PBE run on ZnCNi3 (Pm-3m), +1% biaxial strain in the (001) plane (remark: doubtful) finished: average of the two in-plane principal stresses (tension taken as positive) = 3.637 GPa
MACE-MPA-0 (machine-learned potential) run on ordered Hf0.5Zr0.5O2 (P21/m, No. 11), (001) in-plane biaxial strain of +2%, no out-of-plane cell relaxation finished: average of the two in-plane principal stresses (tension taken as positive) = 6.211 GPa
PBEsol run on In3Sb (Pmm2, No. 25), (100) plane strained biaxially by -2.4% finished: average of the two in-plane principal stresses (tension taken as positive) = -2.234 GPa
PBE run on AuHgPb8 (C222), +1.5% biaxial strain in the (010) plane finished: average of the two in-plane principal stresses (tension taken as positive) = 0.678 GPa
PBEsol run on AgCuS (Cmcm), +1.5% biaxial strain in the (100) plane (remark: doubtful) finished: average of the two in-plane principal stresses (tension taken as positive) = 0.917 GPa
PBE run on Al8Cu4Y (I4/mmm, No. 139), (100) plane strained biaxially by -1% (remark: doubtful) finished: average of the two in-plane principal stresses (tension taken as positive) = -1.959 GPa
r²SCAN run on ordered Mo0.5W0.5O3 (P4mm, No. 99), (001) plane strained biaxially by +2.25% finished: average of the two in-plane principal stresses (tension taken as positive) = 9.749 GPa
PBE+D3(BJ) run on PdS2 (Pbca, No. 61), (001) plane strained biaxially by -1% finished: average of the two in-plane principal stresses (tension taken as positive) = -1.785 GPa
PBE run on ordered Ba0.5Sr0.5ZrO3 (Amm2, No. 38), (010) plane strained biaxially by +3% finished: average of the two in-plane principal stresses (tension taken as positive) = 7.048 GPa
PBEsol run on GeSi3 (R3m), -2.4% biaxial strain in the (0001) plane finished: average of the two in-plane principal stresses (tension taken as positive) = -5.338 GPa
PBE run on ordered CdSe0.25Te0.75 (P3m1, No. 156), (0001) plane strained biaxially by +2% finished: average of the two in-plane principal stresses (tension taken as positive) = 1.256 GPa
LDA run on ZnO (P4/mmm, No. 123), (001) plane strained biaxially by +1.2% (remark: doubtful) finished: average of the two in-plane principal stresses (tension taken as positive) = 6.916 GPa